1. Ni(111) with adsorbed CCHCHC: rev-vdW-DF2 shortest bond from adsorbate C to surface Ni 1.80 Å, longest C-C bond length within the adsorbate 1.46 Å, C-H bond length within the adsorbate 1.09 Å